Relaxed structures from a DFT study of a neutral Ga atom on Si's site in clean Si(001)-2×1, strained by +3.0% in its plane

They can include metastable forms and reference structures, such as a clean host or a free molecule. Learned potentials proposed many of the starting structures, and made any amorphous part.

A slab (GaH32Si223, net moment 3 μB), relaxed in r2SCAN+rVV10 with the first 64 atoms held:
256
Lattice="15.836 0 0 0 15.836 0 0 0 30" pbc="T T F"
H 1.154 1.98 6
H 2.805 1.98 6
H 5.113 1.98 6
H 6.764 1.98 6
H 9.072 1.98 6
H 10.723 1.98 6
H 13.031 1.98 6
H 14.682 1.98 6
H 1.154 5.939 6
H 2.805 5.939 6
H 5.113 5.939 6
H 6.764 5.939 6
H 9.072 5.939 6
H 10.723 5.939 6
H 13.031 5.939 6
H 14.682 5.939 6
H 1.154 9.898 6
H 2.805 9.898 6
H 5.113 9.898 6
H 6.764 9.898 6
H 9.072 9.898 6
H 10.723 9.898 6
H 13.031 9.898 6
H 14.682 9.898 6
H 1.154 13.857 6
H 2.805 13.857 6
H 5.113 13.857 6
H 6.764 13.857 6
H 9.072 13.857 6
H 10.723 13.857 6
H 13.031 13.857 6
H 14.682 13.857 6
Si 0 1.98 6.942
Si 3.959 1.98 6.942
Si 7.918 1.98 6.942
Si 11.877 1.98 6.942
Si 0 5.939 6.942
Si 3.959 5.939 6.942
Si 7.918 5.939 6.942
Si 11.877 5.939 6.942
Si 0 9.898 6.942
Si 3.959 9.898 6.942
Si 7.918 9.898 6.942
Si 11.877 9.898 6.942
Si 0 13.857 6.942
Si 3.959 13.857 6.942
Si 7.918 13.857 6.942
Si 11.877 13.857 6.942
Si 0 0 8.273
Si 3.959 0 8.273
Si 7.918 0 8.273
Si 11.877 0 8.273
Si 0 3.959 8.273
Si 3.959 3.959 8.273
Si 7.918 3.959 8.273
Si 11.877 3.959 8.273
Si 0 7.918 8.273
Si 3.959 7.918 8.273
Si 7.918 7.918 8.273
Si 11.877 7.918 8.273
Si 0 11.877 8.273
Si 3.959 11.877 8.273
Si 7.918 11.877 8.273
Si 11.877 11.877 8.273
Si 1.98 0 9.597
Si 5.938 0 9.604
Si 9.897 0 9.598
Si 13.856 0 9.601
Si 1.98 3.959 9.598
Si 5.939 3.959 9.605
Si 9.898 3.959 9.598
Si 13.857 3.959 9.604
Si 1.979 7.918 9.597
Si 5.938 7.918 9.605
Si 9.897 7.918 9.598
Si 13.856 7.918 9.604
Si 1.98 11.877 9.598
Si 5.939 11.877 9.605
Si 9.898 11.877 9.598
Si 13.857 11.877 9.604
Si 1.98 1.979 10.923
Si 5.939 1.979 10.935
Si 9.897 1.979 10.923
Si 13.856 1.977 10.931
Si 1.98 5.938 10.923
Si 5.938 5.939 10.936
Si 9.897 5.938 10.924
Si 13.857 5.938 10.934
Si 1.98 9.898 10.923
Si 5.938 9.897 10.936
Si 9.897 9.898 10.924
Si 13.857 9.897 10.934
Si 1.98 13.857 10.923
Si 5.939 13.857 10.935
Si 9.897 13.857 10.923
Si 13.856 13.859 10.931
Si 0.005 1.977 12.253
Si 3.952 1.98 12.258
Si 7.924 1.98 12.258
Si 11.872 1.978 12.254
Si 0.008 5.938 12.256
Si 3.951 5.94 12.258
Si 7.925 5.939 12.259
Si 11.871 5.939 12.257
Si 0.008 9.898 12.256
Si 3.951 9.897 12.258
Si 7.925 9.897 12.259
Si 11.871 9.898 12.257
Si 0.005 13.859 12.253
Si 3.953 13.857 12.258
Si 7.924 13.856 12.258
Si 11.872 13.859 12.254
Si 0.011 0 13.585
Si 3.953 0 13.587
Si 7.93 0 13.586
Si 11.868 0 13.586
Si 0.006 3.955 13.58
Si 3.947 3.96 13.585
Si 7.924 3.959 13.587
Si 11.868 3.956 13.581
Si 0.014 7.918 13.584
Si 3.952 7.918 13.588
Si 7.93 7.918 13.588
Si 11.869 7.918 13.586
Si 0.006 11.881 13.58
Si 3.947 11.877 13.585
Si 7.924 11.877 13.587
Si 11.868 11.881 13.581
Si 1.983 0 14.936
Si 5.943 0 14.895
Si 9.899 0 14.94
Si 13.858 0 14.891
Si 1.972 3.955 14.93
Si 5.933 3.965 14.894
Si 9.899 3.957 14.929
Si 13.856 3.959 14.889
Si 1.982 7.918 14.938
Si 5.942 7.918 14.895
Si 9.901 7.918 14.939
Si 13.862 7.918 14.887
Si 1.972 11.881 14.93
Si 5.933 11.872 14.894
Si 9.899 11.88 14.929
Si 13.856 11.877 14.889
Si 5.939 1.983 16.21
Si 13.855 1.98 16.21
Si 5.939 5.942 16.218
Si 13.858 5.94 16.207
Si 5.939 9.895 16.218
Si 13.858 9.896 16.207
Si 5.939 13.853 16.211
Si 13.855 13.855 16.209
Si 1.981 1.979 16.274
Si 9.894 1.982 16.274
Si 1.978 5.93 16.268
Si 9.9 5.929 16.268
Si 1.978 9.906 16.268
Si 9.899 9.907 16.268
Si 1.981 13.857 16.274
Si 9.894 13.853 16.274
Si 3.996 1.981 17.573
Si 7.881 1.989 17.575
Si 11.909 1.984 17.569
Si 15.802 1.979 17.568
Si 3.981 5.948 17.566
Si 7.895 5.948 17.567
Si 11.915 5.941 17.566
Si 15.802 5.941 17.569
Si 3.982 9.888 17.566
Si 7.895 9.889 17.567
Si 11.914 9.895 17.565
Si 15.802 9.894 17.569
Si 7.881 13.848 17.575
Si 3.995 13.855 17.573
Si 11.909 13.851 17.569
Si 15.802 13.857 17.568
Si 3.997 0 18.905
Si 7.853 0 18.889
Si 11.9 0 18.886
Si 15.772 0 18.9
Si 4.03 3.964 18.894
Si 7.885 3.972 18.905
Si 11.937 3.967 18.899
Si 15.803 3.959 18.894
Si 3.975 7.918 18.895
Si 7.873 7.919 18.888
Si 11.911 7.918 18.898
Si 15.765 7.918 18.909
Si 4.03 11.872 18.894
Si 7.884 11.864 18.905
Si 11.937 11.868 18.899
Si 15.803 11.877 18.894
Si 1.961 0 20.128
Si 9.87 0 20.107
Si 2.003 3.962 20.106
Si 9.918 3.966 20.13
Si 1.957 7.918 20.113
Si 9.88 7.918 20.102
Si 2.003 11.874 20.106
Si 9.918 11.87 20.131
Si 5.928 0 20.34
Si 13.824 0 20.319
Si 5.957 3.946 20.349
Si 13.878 3.955 20.329
Ga 5.92 7.918 20.341
Si 13.828 7.918 20.325
Si 5.957 11.89 20.349
Si 13.878 11.881 20.33
Si 1.97 1.996 21.41
Si 9.897 1.976 21.399
Si 1.983 5.93 21.413
Si 9.904 5.961 21.42
Si 1.983 9.906 21.414
Si 9.904 9.875 21.421
Si 1.969 13.84 21.41
Si 9.897 13.86 21.399
Si 5.978 1.97 21.71
Si 13.824 1.969 21.696
Si 5.946 5.906 21.713
Si 13.841 5.939 21.696
Si 5.946 9.93 21.713
Si 13.841 9.897 21.696
Si 5.978 13.866 21.71
Si 13.823 13.866 21.696
Si 0.077 1.888 22.891
Si 8.065 1.874 22.934
Si 3.871 2.017 22.895
Si 11.746 2.062 22.914
Si 11.769 5.836 22.915
Si 3.877 5.875 22.915
Si 8.011 5.918 22.921
Si 0.092 6.021 22.895
Si 0.092 9.815 22.895
Si 8.01 9.917 22.921
Si 3.878 9.96 22.915
Si 11.77 10 22.916
Si 3.87 13.819 22.895
Si 11.746 13.774 22.914
Si 0.077 13.948 22.89
Si 8.065 13.962 22.934
Si 2.922 0 23.599
Si 10.867 0 23.616
Si 8.973 3.918 23.649
Si 2.95 7.918 23.597
Si 8.972 11.917 23.649
Si 0.84 3.948 23.661
Si 11.078 7.918 23.712
Si 0.84 11.888 23.661
Si 3.114 3.946 24.017
Si 8.743 7.918 23.956
Si 3.114 11.89 24.016
Si 0.697 0 24.199
Si 0.723 7.918 24.182
Si 8.649 0 24.305
Si 11.204 3.946 24.286
Si 11.203 11.891 24.286

A slab (GaH32Si223, net moment 1 μB), relaxed in r2SCAN+rVV10 with the first 64 atoms held:
256
Lattice="15.836 0 0 0 15.836 0 0 0 30" pbc="T T F"
H 1.154 1.98 6
H 2.805 1.98 6
H 5.113 1.98 6
H 6.764 1.98 6
H 9.072 1.98 6
H 10.723 1.98 6
H 13.031 1.98 6
H 14.682 1.98 6
H 1.154 5.939 6
H 2.805 5.939 6
H 5.113 5.939 6
H 6.764 5.939 6
H 9.072 5.939 6
H 10.723 5.939 6
H 13.031 5.939 6
H 14.682 5.939 6
H 1.154 9.898 6
H 2.805 9.898 6
H 5.113 9.898 6
H 6.764 9.898 6
H 9.072 9.898 6
H 10.723 9.898 6
H 13.031 9.898 6
H 14.682 9.898 6
H 1.154 13.857 6
H 2.805 13.857 6
H 5.113 13.857 6
H 6.764 13.857 6
H 9.072 13.857 6
H 10.723 13.857 6
H 13.031 13.857 6
H 14.682 13.857 6
Si 0 1.98 6.942
Si 3.959 1.98 6.942
Si 7.918 1.98 6.942
Si 11.877 1.98 6.942
Si 0 5.939 6.942
Si 3.959 5.939 6.942
Si 7.918 5.939 6.942
Si 11.877 5.939 6.942
Si 0 9.898 6.942
Si 3.959 9.898 6.942
Si 7.918 9.898 6.942
Si 11.877 9.898 6.942
Si 0 13.857 6.942
Si 3.959 13.857 6.942
Si 7.918 13.857 6.942
Si 11.877 13.857 6.942
Si 0 0 8.273
Si 3.959 0 8.273
Si 7.918 0 8.273
Si 11.877 0 8.273
Si 0 3.959 8.273
Si 3.959 3.959 8.273
Si 7.918 3.959 8.273
Si 11.877 3.959 8.273
Si 0 7.918 8.273
Si 3.959 7.918 8.273
Si 7.918 7.918 8.273
Si 11.877 7.918 8.273
Si 0 11.877 8.273
Si 3.959 11.877 8.273
Si 7.918 11.877 8.273
Si 11.877 11.877 8.273
Si 1.978 0 9.601
Si 5.94 0 9.606
Si 9.898 0 9.599
Si 13.856 0 9.606
Si 1.979 3.962 9.597
Si 5.939 3.961 9.604
Si 9.898 3.961 9.597
Si 13.856 3.961 9.604
Si 1.979 7.918 9.595
Si 5.94 7.918 9.603
Si 9.898 7.918 9.596
Si 13.856 7.918 9.603
Si 1.979 11.874 9.597
Si 5.939 11.875 9.604
Si 9.898 11.875 9.597
Si 13.856 11.875 9.604
Si 1.977 1.985 10.923
Si 5.942 1.982 10.935
Si 9.899 1.982 10.922
Si 13.854 1.982 10.934
Si 1.978 5.942 10.922
Si 5.941 5.941 10.934
Si 9.898 5.941 10.922
Si 13.854 5.941 10.935
Si 1.978 9.894 10.922
Si 5.941 9.896 10.935
Si 9.898 9.896 10.922
Si 13.855 9.896 10.935
Si 1.977 13.85 10.924
Si 5.942 13.853 10.935
Si 9.899 13.853 10.922
Si 13.854 13.853 10.935
Si 0.003 1.988 12.257
Si 3.953 1.985 12.252
Si 7.929 1.984 12.258
Si 11.868 1.985 12.259
Si 0.005 5.944 12.256
Si 3.952 5.944 12.252
Si 7.928 5.943 12.258
Si 11.868 5.943 12.258
Si 0.005 9.892 12.256
Si 3.953 9.894 12.252
Si 7.929 9.894 12.258
Si 11.868 9.895 12.259
Si 0.003 13.847 12.258
Si 3.953 13.851 12.253
Si 7.93 13.85 12.259
Si 11.868 13.85 12.259
Si 0.013 -0.001 13.57
Si 3.948 0 13.571
Si 7.931 -0.001 13.578
Si 11.866 -0.001 13.577
Si 0.002 3.972 13.589
Si 3.951 3.967 13.578
Si 7.935 3.967 13.588
Si 11.865 3.968 13.589
Si 0.003 7.918 13.591
Si 3.951 7.919 13.586
Si 7.931 7.918 13.593
Si 11.862 7.919 13.593
Si 0.002 11.863 13.591
Si 3.952 11.87 13.58
Si 7.937 11.868 13.59
Si 11.866 11.869 13.592
Si 1.98 0 14.921
Si 5.937 0 14.872
Si 9.899 0 14.932
Si 13.862 -0.001 14.868
Si 1.98 3.964 14.925
Si 5.941 3.973 14.883
Si 9.902 3.975 14.949
Si 13.847 3.982 14.903
Si 1.979 7.919 14.932
Si 5.94 7.918 14.896
Si 13.847 7.919 14.901
Si 1.981 11.872 14.928
Si 5.943 11.863 14.885
Si 13.849 11.854 14.907
Si 9.897 7.918 14.953
Si 9.904 11.861 14.953
Si 5.933 1.986 16.179
Si 13.868 1.98 16.179
Si 5.949 5.944 16.22
Si 13.827 5.962 16.245
Si 5.951 9.892 16.222
Si 13.831 9.874 16.25
Si 5.935 13.851 16.18
Si 13.873 13.857 16.184
Si 1.981 1.981 16.254
Si 9.903 1.984 16.265
Si 1.977 5.938 16.266
Si 9.898 5.951 16.308
Si 1.979 9.898 16.269
Si 9.899 9.883 16.312
Si 1.984 13.856 16.257
Si 9.905 13.853 16.269
Si 3.996 1.979 17.544
Si 7.871 1.99 17.535
Si 11.936 1.982 17.538
Si 15.805 1.98 17.545
Si 7.872 13.848 17.539
Si 3.999 13.856 17.546
Si 11.939 13.857 17.541
Si 3.992 5.937 17.56
Si 15.798 5.942 17.562
Si 7.885 5.967 17.603
Si 11.887 5.986 17.648
Si 3.996 9.9 17.561
Si 7.886 9.868 17.607
Si 15.803 9.894 17.569
Si 15.81 13.858 17.552
Si 11.891 9.845 17.652
Si 7.858 0.003 18.839
Si 4.02 0 18.867
Si 11.966 0.004 18.857
Si 15.814 0.004 18.873
Si 3.993 3.951 18.879
Si 7.85 3.958 18.883
Si 11.951 3.951 18.88
Si 15.774 3.956 18.872
Si 3.992 7.918 18.881
Si 15.811 7.915 18.893
Si 3.998 11.884 18.88
Si 7.85 11.878 18.887
Si 11.954 11.884 18.878
Si 15.792 11.881 18.883
Si 7.876 7.915 18.99
Si 11.884 7.912 19.108
Si 9.904 0.002 19.996
Si 9.906 3.773 20.025
Si 9.909 12.063 20.024
Si 2.007 0.011 20.094
Si 1.956 3.952 20.088
Si 1.994 7.909 20.111
Si 1.975 11.884 20.108
Si 5.952 0.005 20.295
Si 13.896 0.011 20.308
Si 5.917 3.936 20.318
Si 13.864 3.943 20.331
Si 5.908 7.914 20.304
Si 5.919 11.9 20.326
Si 13.871 11.893 20.327
Si 13.921 7.906 20.352
Ga 9.808 7.912 20.501
Si 9.93 1.865 21.323
Si 9.931 13.973 21.32
Si 1.984 1.984 21.386
Si 1.987 5.925 21.382
Si 2.012 9.902 21.391
Si 2.012 13.865 21.391
Si 5.941 1.962 21.691
Si 13.871 1.97 21.704
Si 5.899 5.923 21.661
Si 13.929 5.918 21.71
Si 5.907 9.902 21.661
Si 13.907 9.905 21.688
Si 5.948 13.886 21.69
Si 13.851 13.878 21.682
Si 9.97 5.221 21.806
Si 9.971 10.616 21.805
Si 11.748 1.822 22.842
Si 8.077 1.905 22.819
Si 8.081 13.935 22.818
Si 11.743 14.021 22.842
Si 3.845 1.887 22.899
Si 0.134 2.089 22.915
Si 0.167 5.802 22.931
Si 3.834 6.007 22.901
Si 7.95 5.953 22.926
Si 9.256 7.917 22.915
Si 3.848 9.804 22.904
Si 0.147 9.919 22.887
Si 7.956 9.882 22.925
Si 0.117 13.855 22.867
Si 3.858 13.975 22.897
Si 11.897 6.075 22.99
Si 11.891 9.754 22.99
Si 1.048 0.048 23.606
Si 2.954 3.942 23.608
Si 1.057 7.866 23.603
Si 8.817 3.973 23.722
Si 11.136 3.97 23.67
Si 3.17 11.892 23.734
Si 8.82 11.865 23.722
Si 11.139 11.867 23.665
Si 0.885 11.896 23.929
Si 8.899 0.002 23.967
Si 3.275 7.902 24.239
Si 3.267 0.014 24.258
Si 0.735 3.939 24.315
Si 11.164 7.914 24.319
Si 11.268 0.004 24.361

A slab (GaH32Si223, net moment 1 μB), relaxed in r2SCAN+rVV10 with the first 64 atoms held:
256
Lattice="15.836 0 0 0 15.836 0 0 0 30" pbc="T T F"
H 1.154 1.98 6
H 2.805 1.98 6
H 5.113 1.98 6
H 6.764 1.98 6
H 9.072 1.98 6
H 10.723 1.98 6
H 13.031 1.98 6
H 14.682 1.98 6
H 1.154 5.939 6
H 2.805 5.939 6
H 5.113 5.939 6
H 6.764 5.939 6
H 9.072 5.939 6
H 10.723 5.939 6
H 13.031 5.939 6
H 14.682 5.939 6
H 1.154 9.898 6
H 2.805 9.898 6
H 5.113 9.898 6
H 6.764 9.898 6
H 9.072 9.898 6
H 10.723 9.898 6
H 13.031 9.898 6
H 14.682 9.898 6
H 1.154 13.857 6
H 2.805 13.857 6
H 5.113 13.857 6
H 6.764 13.857 6
H 9.072 13.857 6
H 10.723 13.857 6
H 13.031 13.857 6
H 14.682 13.857 6
Si 0 1.98 6.942
Si 3.959 1.98 6.942
Si 7.918 1.98 6.942
Si 11.877 1.98 6.942
Si 0 5.939 6.942
Si 3.959 5.939 6.942
Si 7.918 5.939 6.942
Si 11.877 5.939 6.942
Si 0 9.898 6.942
Si 3.959 9.898 6.942
Si 7.918 9.898 6.942
Si 11.877 9.898 6.942
Si 0 13.857 6.942
Si 3.959 13.857 6.942
Si 7.918 13.857 6.942
Si 11.877 13.857 6.942
Si 0 0 8.273
Si 3.959 0 8.273
Si 7.918 0 8.273
Si 11.877 0 8.273
Si 0 3.959 8.273
Si 3.959 3.959 8.273
Si 7.918 3.959 8.273
Si 11.877 3.959 8.273
Si 0 7.918 8.273
Si 3.959 7.918 8.273
Si 7.918 7.918 8.273
Si 11.877 7.918 8.273
Si 0 11.877 8.273
Si 3.959 11.877 8.273
Si 7.918 11.877 8.273
Si 11.877 11.877 8.273
Si 1.981 0 9.602
Si 5.939 0 9.606
Si 9.897 0 9.599
Si 13.855 0 9.606
Si 1.98 3.962 9.597
Si 5.939 3.961 9.604
Si 9.897 3.961 9.597
Si 13.856 3.961 9.604
Si 1.98 7.918 9.596
Si 5.939 7.918 9.603
Si 9.897 7.918 9.596
Si 13.855 7.918 9.603
Si 1.98 11.874 9.597
Si 5.939 11.875 9.604
Si 9.897 11.875 9.597
Si 13.856 11.875 9.604
Si 1.982 1.986 10.924
Si 5.941 1.982 10.935
Si 9.896 1.982 10.922
Si 13.853 1.982 10.935
Si 1.981 5.942 10.922
Si 5.94 5.941 10.935
Si 9.897 5.94 10.922
Si 13.854 5.94 10.935
Si 1.981 9.894 10.922
Si 5.94 9.895 10.935
Si 9.897 9.896 10.921
Si 13.854 9.896 10.935
Si 1.982 13.851 10.924
Si 5.94 13.853 10.935
Si 9.896 13.854 10.922
Si 13.853 13.854 10.935
Si 0.006 1.984 12.253
Si 3.956 1.989 12.258
Si 7.926 1.985 12.259
Si 11.865 1.985 12.258
Si 0.007 5.942 12.253
Si 3.954 5.944 12.256
Si 7.927 5.942 12.258
Si 11.866 5.943 12.257
Si 0.007 9.893 12.253
Si 3.954 9.892 12.257
Si 7.927 9.893 12.258
Si 11.866 9.894 12.257
Si 3.956 13.847 12.258
Si 7.926 13.85 12.259
Si 0.006 13.851 12.253
Si 11.865 13.851 12.258
Si 0.011 -0.001 13.572
Si 3.945 0 13.57
Si 7.928 0 13.576
Si 11.864 0 13.578
Si 0.007 3.966 13.58
Si 3.956 3.973 13.591
Si 7.928 3.967 13.59
Si 11.859 3.968 13.588
Si 0.011 7.918 13.586
Si 3.957 7.918 13.592
Si 7.933 7.918 13.592
Si 11.865 7.918 13.592
Si 0.007 11.869 13.58
Si 3.956 11.864 13.591
Si 7.928 11.868 13.59
Si 11.859 11.869 13.588
Si 1.979 0 14.922
Si 5.932 0 14.867
Si 9.895 0 14.929
Si 13.858 0 14.872
Si 1.978 3.964 14.928
Si 5.947 3.983 14.906
Si 9.892 3.976 14.949
Si 13.851 3.973 14.884
Si 1.982 7.918 14.935
Si 5.949 7.918 14.902
Si 13.857 7.918 14.894
Si 1.978 11.872 14.928
Si 5.947 11.853 14.906
Si 9.892 11.86 14.95
Si 13.851 11.863 14.883
Si 9.898 7.918 14.951
Si 5.918 1.98 16.18
Si 13.862 1.985 16.18
Si 13.851 5.945 16.218
Si 13.851 9.892 16.218
Si 5.918 13.856 16.181
Si 13.862 13.851 16.18
Si 1.976 1.98 16.257
Si 9.889 1.984 16.265
Si 1.983 5.938 16.27
Si 5.964 5.963 16.25
Si 9.897 5.953 16.31
Si 1.983 9.898 16.27
Si 5.964 9.873 16.25
Si 9.897 9.883 16.31
Si 1.976 13.855 16.257
Si 9.889 13.853 16.265
Si 7.854 1.981 17.533
Si 11.921 1.988 17.534
Si 15.797 1.981 17.547
Si 11.921 13.847 17.535
Si 7.854 13.856 17.534
Si 15.797 13.855 17.547
Si 3.985 1.978 17.553
Si 3.995 5.942 17.572
Si 15.803 5.938 17.562
Si 11.913 5.97 17.599
Si 3.995 9.893 17.572
Si 11.914 9.865 17.598
Si 15.803 9.899 17.562
Si 3.986 13.856 17.553
Si 7.908 5.99 17.652
Si 7.908 9.847 17.652
Si 11.94 0 18.84
Si 3.97 -0.001 18.875
Si 7.81 0.001 18.851
Si 15.782 0 18.865
Si 7.835 3.949 18.876
Si 4.005 3.954 18.884
Si 11.96 3.962 18.876
Si 15.812 3.954 18.88
Si 3.976 7.918 18.897
Si 15.811 7.919 18.881
Si 4.005 11.881 18.884
Si 7.835 11.887 18.876
Si 11.96 11.873 18.876
Si 15.812 11.883 18.88
Si 11.934 7.918 18.989
Si 7.9 7.918 19.118
Si 9.878 0 19.98
Si 9.896 3.79 20.002
Si 9.896 12.045 20.002
Si 1.949 0 20.105
Si 1.994 3.954 20.117
Si 1.963 7.918 20.121
Si 1.993 11.882 20.118
Si 5.887 0 20.311
Si 13.848 0 20.293
Si 5.924 3.946 20.334
Si 13.888 3.944 20.316
Si 13.898 7.918 20.309
Si 5.924 11.889 20.334
Si 13.887 11.893 20.316
Si 5.862 7.918 20.361
Ga 9.998 7.92 20.49
Si 9.852 1.875 21.297
Si 9.851 13.96 21.297
Si 1.969 1.973 21.394
Si 1.964 5.936 21.395
Si 1.962 9.9 21.395
Si 1.967 13.863 21.395
Si 5.887 1.964 21.696
Si 13.898 1.965 21.679
Si 5.838 5.925 21.707
Si 13.924 5.926 21.667
Si 5.839 9.911 21.708
Si 13.923 9.91 21.666
Si 5.888 13.873 21.696
Si 13.896 13.872 21.679
Si 9.805 5.215 21.802
Si 9.806 10.62 21.803
Si 8.027 1.863 22.813
Si 11.748 1.972 22.785
Si 11.747 13.864 22.784
Si 8.027 13.971 22.813
Si 0.133 1.875 22.921
Si 3.803 2.067 22.921
Si 3.774 5.833 22.937
Si 0.139 6.027 22.927
Si 11.848 5.959 22.897
Si 10.546 7.918 22.92
Si 0.138 9.809 22.927
Si 11.849 9.875 22.9
Si 3.774 10 22.936
Si 3.804 13.776 22.92
Si 0.131 13.962 22.921
Si 7.876 6.091 22.975
Si 7.877 9.744 22.975
Si 2.934 0.003 23.605
Si 10.734 0 23.558
Si 0.993 3.948 23.593
Si 2.924 7.918 23.603
Si 0.989 11.889 23.597
Si 8.638 3.993 23.678
Si 10.953 4.003 23.725
Si 8.637 11.842 23.679
Si 10.953 11.833 23.725
Si 0.703 0.001 24.31
Si 8.534 -0.001 24.265
Si 3.211 3.944 24.304
Si 0.696 7.918 24.302
Si 8.626 7.917 24.304
Si 3.211 11.895 24.296
